Calculated properties

Compound & Symmetry & System & Method & Remark & Result \\
\hline
alpha-Al₂O₃ & - & Re_Al center, net spin 1 μB at charge +3 and 2 μB at charge +2 & HISS & the carrier changes its orbital on the way; such barriers missed their lab check, and real ones can be far lower & Marcus barrier for hole capture in charge state +2 0.01 eV \\
w-AlN & - & As_Al center, net spin 1 μB at charge +1 and 0 μB at charge 0 & DD-r2SCAN & one charge is never the lowest (negative U); one vibration describes it poorly; other motions may carry the capture; such barriers missed their lab check, and real ones can be far lower & Marcus activation energy for electron capture by the defect in charge state +1 0.48 eV \\
dissociation of adsorbed CH₃O into CH₃* and O* on Si-terminated Mo₅Si₃(110) & - & - & RPBE//rev-vdW-DF2 & not checked against measurements & reaction energy with each species adsorbed separately -0.84 eV \\
one carbon atom introduced into the amorphous W₃₆Si₁₄N₅₀ structure & - & in one cell, at the highest saddle of the easiest endless path, with nearby atoms N 1.96, W 1.97, W 2.09, W 2.13 Å away, without zero-point energy & RPBE on rescaled r2SCAN geometries & not checked against measurements; a cell of the glass isn't fully settled; the settled glass's own saddles weren't calculated, which makes the barrier unsure; for H in metallic glasses such barriers are mostly above the measured ones; a learned potential made the glass & activation energy for carbon permeation per atom, relative to diamond 3.41 eV \\
HfZrO4 & P21 & Er on Hf's site, an ordered alloy & r2SCAN with HSE06 band edges & this method missed its lab check & highest stable charge state 1 e; lowest charge state that is stable -1 e \\
amorphous In-Zn oxide (In:Zn = 1:1) & - & O atom (bonded to 4 In; to 3 In without the defect; 2.91 Å from the defect) at interstitial H (charge -1; as H on metal; nearest metals In at 1.8 Å, Zn at 2.6 Å, In at 3.1 Å, Zn at 3.1 Å and Zn at 3.1 Å) & r2SCAN & not checked against measurements; a learned potential made the glass; usually not the lowest form at this charge; without the cell's charged background, about 0.2 eV higher per unit of positive charge; with the core hole its sign may differ & O 1s BE shift (initial state only) vs. mean O BE of the defect-free film -0.03 eV; ΔEB(O 1s, initial state) with respect to the same site in the defect-free cell -0.23 eV \\
monoclinic ZrO2 & P21/c & Mo on Zr's site & DD-RSH-CAM & less sure for a partly filled d or f shell & ε(+2/+1) − Ev 2.58 eV; Ec − ε(+2/+1) 3.74 eV; ε(+1/0) − Ev 3.10 eV; Ec − ε(+1/0) 3.23 eV \\
amorphous 3:1:1 indium-gallium-zinc oxide & - & O atom (neighbours Ga at 1.93 Å (which has 5 O), Zn at 2.08 Å (5 O), In at 2.18 Å (6 O), In at 2.34 Å (6 O)), defect-free, quenched sample 7, 1 eV broadening, energy scale calibrated to ZnO's measured peak & r2SCAN with half a core hole & not checked against measurements; a learned potential made the glass & X-ray absorption cross-section σ at O K-edge peak 1 of 5 0.96 Mb; absolute height of the 2nd of 5 peaks in the oxygen K-edge absorption spectrum 0.86 Mb; O K-edge absorption cross section at the 3rd of 5 peaks 0.83 Mb; oxygen K-edge X-ray absorption cross section at peak 4 of 5 0.88 Mb; oxygen K-edge X-ray absorption cross section at peak 5 of 5 0.46 Mb \\
heavily selenium-doped AlSb (F-43m, 1.1×10²¹ dopant atoms/cm³ on 6.25% of the antimony sites) & - & periodic array of neutral dopants, at the undoped r2SCAN+rVV10 lattice, no spin-orbit coupling & HSE06 on r2SCAN geometries & not checked against measurements; its carriers are neither clearly free nor bound & L-valley offset from the conduction band edge in the undoped material 0.191 eV; energy of the Γ valley above the CBM (undoped) 0.524 eV \\
O interstitial near the amorphous Al₂O₃/amorphous InGaZnO₄ interface & - & 2.3 Å into the amorphous Al2O3 from interface 1, bonded to 1 Al + 1 In + 1 O at charge +1, bonded to 2 Al + 1 In at charge -2 & TASK & one site in one model; includes a wider rearrangement of the stack; the defect moves or rebonds away from this site; not converged with the cell's size; its depth differs with its charge; the same calculation in HSE06 missed its lab check & defect effective U parameter centered on charge state -1 0.11 eV \\
single Al adatom at a densely packed step edge of V(110) & - & - & PBEsol & the same calculation in r2SCAN+rVV10 missed its lab check on metal adatoms & adsorption energy at the step foot, relative to the free atom (negative = bound) -4.717 eV \\
initially bare 4H-SiC(11-20), after adsorbing 7.5 Br per nm² & - & reaction Br(g) → Br(surface), 1.07 nm² cell & r2SCAN+rVV10 & this method missed its lab check on metals & mean differential reaction energy over the range from zero to this coverage -3.07 eV \\
amorphous 1:1:2 indium-gallium-zinc oxide & - & O atom (bonded to 2 Ga and 1 Zn; 3.04 Å from the defect) at an O vacancy holding one H (charge -1; as H on metal; the missing O was bonded to 1 In, 1 Ga and 2 Zn; nearest metals In at 1.6 Å, Ga at 1.6 Å, Zn at 2.5 Å, Ga at 2.9 Å and Zn at 2.9 Å) & HSE06 on r2SCAN geometries & such values missed their lab check; a learned potential made the glass; metals trap two of the electrons, and in HSE06 such forms are almost never as stable as charge +1 & C_Q (e²qQ/h) of ¹⁷O 5.26 MHz \\
adsorbed cyclo[CCCH₂CHCHCHCHCH] on θ-phase CuAl₂(101) with Al/Cu termination & - & - & rev-vdW-DF2 & - & net atoms-in-molecules (AIM) charge of the adsorbate -1.99 e; ΔΦ upon adsorption (1 adsorbate per 1.41 nm²) -0.22 eV; top harmonic vibrational frequency of the adsorbed species 3039 1/cm \\
diamond-cubic Ge & Fd-3m, cubic & (N_Ge–Si_Ge) defect complex, in its lowest form at each charge & HSE06 & - & ε(+1/0) − Ev 0.04 eV; pressure coefficient of ε(+1/0) − EV 41 meV/GPa; d[EC − ε(+1/0)]/dP 10 meV/GPa \\
gaseous AsMe2(OiPr) & - & name: isopropoxydimethylarsine & binary-encounter-Bethe (BEB) theory on G0W0 levels//ωB97X-D3(BJ) & this method missed its lab check & maximum total electron ionization cross section σ_max 21.2 Å² \\
SiI₂OCH₃* → SiIOCH₃* + I* on Si-terminated HfSi(210) (b < c < a) & - & - & optB88-vdW//rev-vdW-DF2 & not checked against measurements & reaction energy with each species adsorbed separately -0.24 eV \\
aqueous Ge–O bond hydrolysis in the SiGe oxide cluster model Ge(OH)F₂-OSiH₃ & - & 3 further explicit waters, in pure water, an alternative to the lowest path found, associative path & r2SCAN-D4/SMD//B3LYP-D4 & this method missed its lab check; rough, as a constrained structure stands in for a saddle & Gibbs energy of activation at 25 °C taken as the largest increase from the reactants or any preceding minimum 37.3 kJ/mol \\
missing indium atom near the interface of In₀.₅Ga₀.₅As coherently grown on InP(001) & - & 6.7 Å into the InP from interface 1, at a site bonded to 4 P & HISS & one site in one model; the defect moves or rebonds away from this site; not converged with the cell's size; the same calculation in HSE06 missed its lab check & defect effective U parameter centered on charge state 0 -0.05 eV; defect effective U parameter centered on charge state -1 -0.81 eV; defect effective U parameter centered on charge state -2 0.56 eV \\
bare rutile TiO2(110) & - & surface Ti atom (bonded to 5 O, and to Cl of the adsorbate; 1.3 Å below the adsorbate-free surface's top heavy atom; one of 2 alike) beside the adsorbed product of the step Si2Cl6 → SiCl3* + SiCl3* (SiCl3 = trichlorosilyl), coverage 0.87 per nm² & r2SCAN on r2SCAN+rVV10 geometries & the product may have lower forms; less sure, as electrons probably drifted into a level that the hole pulls down & final-state Bader charge of Ti, including the core-hole charge 2.05 e \\
SiO2 on Si0.75Ge0.25(001) strained to Si & - & Ge atom (bonded to 3 Si at 2.39 to 2.72 Å and 1 Ge at 2.43 Å; 2.1 Å from the defect's centre; 7.7 Å into the Si0.75Ge0.25 from the other interface) at a Si vacancy (charge -2; 8.9 Å into the Si0.75Ge0.25 from the interface) in a stack & r2SCAN ΔSCF on HSE06 geometries & atoms' shifts narrowly missed their lab check; one small model of the interface; the alloy is an ordered stand-in & Ge 2p CLS vs. the mean BE in the defect-free Si₀.₇₅Ge₀.₂₅ interior -0.99 eV \\
ferroelectric orthorhombic HfO₂ & - & (Ti_Hf–Hᵢ) defect complex, charge -2, spin 1/2, about C1 symmetry, nucleus: Hf with 7 O at 2.05 to 2.29 Å, 3.39 Å from the atom with the most spin & DD-PBE0 on HSE06 geometries & hardly checked against measurements for such a metal; the electron may be partly the host's own; the isotropic part lacks core polarization & isotropic hyperfine coupling constant of ¹⁷⁷Hf 5.96 MHz; axial part (A∥ − A_iso)/2 of the ¹⁷⁷Hf hyperfine tensor 0.23 MHz \\
BN & F-43m & interstitial Ni, in the lowest form on its migration path & r2SCAN & a rival form or path lies close; not checked against measurements & elastic dipole P at charge +2, Fermi level at the valence band maximum, with Pij = P δij (positive for expansion of the host) 35.2 eV \\
cleavage of SiH₂Cl₂* into SiHCl₂* + H* on a CoSi₂(111) slab terminated by Si and pre-covered by 0.7 iPr-dad per nm² & - & 1.49 nm² cell, iPr-dad: 1,4-diisopropyl-1,4-diazabutadiene & harmonic transition-state theory on rev-vdW-DF2 & this method missed its lab check on clean surfaces' barriers; the saddle is mainly another motion than the bond's breaking & log10 k_fwd (s⁻¹) at 200 °C 8.4; log10 k_fwd (s⁻¹) at 300 °C 9.0; log10 k_fwd (s⁻¹) at 400 °C 9.5; log10(k_rev/s⁻¹) at 300 °C, per site at unit coverages -0.6; decadic logarithm of the reactive sticking coefficient at 300 °C in the absence of blocking by the layer -3.1 \\